r²SCAN+rVV10 predicts that the (110) surface of Al2SeS2 in I41md (ending in Al over half a plane of S and Se) has a filled surface states above valence top of 0.11 eV and a tensile surface stress averaged over directions of -0.2 N/m.
r2SCAN gives a (010)-oriented O7 Sr2 Ta2 surface in Cmcm (Sr termination above 2 O) a filled surface states above valence top of 0.11 eV and a tensile surface stress averaged over directions of 0.1 N/m.
r2SCAN predicts that a (01-12)-oriented Ba1 Mg1 Na2 O8 P2 surface in P-3 (O termination above NaO) has a filled surface states above valence top of 0.78 eV, an empty surface states below conduction bottom of 0.80 eV and a tensile surface stress averaged over directions of 0.9 N/m.
r2SCAN gives a (110)-oriented defect chalcopyrite ZnGa2S4 surface (a half-occupied layer of GaS2 termination above ZnGaS2) a filled surface states above valence top of 0.89 eV, an empty surface states below conduction bottom of 0.12 eV and a tensile surface stress averaged over directions of 0.4 N/m.
r2SCAN gives a (21-30)-oriented 10H-ZnS surface (ZnS (out of Zn3S3) termination above a half-occupied layer of Zn4S4, Zn2S2 (out of Zn3S3) and Zn3S3) a filled surface states above valence top of 0.72 eV, an empty surface states below conduction bottom of 0.31 eV and a tensile surface stress averaged over directions of 0.1 N/m.
r²SCAN+rVV10 gives a (102)-oriented C6H6CdN10O2S surface in P-1 (N termination above C2H2N) a filled surface states above valence top of 0.24 eV, an empty surface states below conduction bottom of 0.86 eV and a tensile surface stress averaged over directions of 0.2 N/m.
r²SCAN+rVV10 predicts that the (001) surface of Rb2ZnI4 in P21/m (ending in Rb over I) has a filled surface states above valence top of 0.12 eV and a tensile surface stress averaged over directions of 0.1 N/m.
r2SCAN predicts that the (110) surface of SmBS3 in Pna21 (ending in B over 2 S) (remark: 4f levels left out) has a filled surface states above valence top of 0.17 eV, an empty surface states below conduction bottom of 0.20 eV and a tensile surface stress averaged over directions of 0.4 N/m.
r2SCAN gives a (101)-oriented Cu1 O1 Te1 Y1 surface in P4/nmm (Te termination above CuO) a filled surface states above valence top of 0.71 eV and a tensile surface stress averaged over directions of 0.4 N/m.
r2SCAN gives a (11-20)-oriented Ag1 La1 O2 surface in P63/mmc (Ag1 La1 O2 termination above Ag1 La1 O2) a filled surface states above valence top of 0.49 eV and a tensile surface stress averaged over directions of -0.4 N/m.
r2SCAN gives a (21-31)-oriented phenacite-type Li2MoO4 surface (Li termination above Li and O) a filled surface states above valence top of 0.16 eV and a tensile surface stress averaged over directions of 0.0 N/m.
r2SCAN predicts that the (10-10) surface of RbScCr2O8 in P-3m1 (ending in O (out of CrO2) over CrO (out of CrO2) and 2 O) has a filled surface states above valence top of 0.76 eV and a tensile surface stress averaged over directions of 0.0 N/m.